First-principles data

Compound	Space group	Case	Method	Formation energy [eV per atom]
AgGaO2	Pna21	-	r2SCAN+rVV10	-1.4
CaCrF4	I4/mcm	-	r2SCAN+U	-3.5
Yb2SiO4	Fddd	-	r²SCAN	-3.2
FeP2O7	P21	-	r2SCAN+U	-2.1
PbB2O3F2	P31m	-	r²SCAN	-2.6
Mn2VO4	Cm	-	r2SCAN+U	-2.2
K3BP2	C2/c	-	r²SCAN	-0.5
NdRh2Ge2	I4/mmm	-	GGA-PBE	-0.9
MgSO3·5H2O	P1	spin-paired calculation	r2SCAN+rVV10	-1.3
Ag2Mn3O8	C2/m	-	r2SCAN+U	-1.3
YCuS2	P21/c	-	r2SCAN+D4	-1.6
PtHgGa	P4/nmm	-	r²SCAN	-0.4
RbLiSi2O5	Pca21	-	r²SCAN	-2.8
Ti(SeO3)2	P21/c	-	r²SCAN	-1.6
CsInSn2S6	C2/m	-	GGA-PBE	-0.7
SrIr2SiAs	P4/nmm	-	r²SCAN	-0.8
La2LuMnO6	P21/c	-	GGA-PBE	-3.0
Zr3FeSb5	P-62m	-	r²SCAN	-0.3
MgTi2VPd2	P4/mmm	-	r²SCAN	-0.5
ReTeSe	F-43m	-	r²SCAN	-0.3
W2Mn7B6	P-421m	-	r²SCAN	-0.3
NpOs2Si2	I4/mmm	-	r²SCAN	-0.7
CsK2MnO4	I-42m	-	r2SCAN+U	-1.8
RhGeAs	Pmn21	-	r²SCAN	-0.4
La4C2Cl5	Immm	-	GGA-PBEsol	-1.8
Sc2Pt2Ge	P4/mbm	-	r²SCAN	-1.0
CoS2O7	C2	-	r2SCAN+U	-1.4
Ni3Ir5Al3Si5	P1	-	r²SCAN	-0.7
PbMn2O6	P-31m	-	r2SCAN+U	-1.6
ZrCuAl2	R-3m	-	r²SCAN	-0.5
VP2O7	P1	-	r2SCAN+U	-2.3
PtIr3S6	Pc	-	r²SCAN	-0.4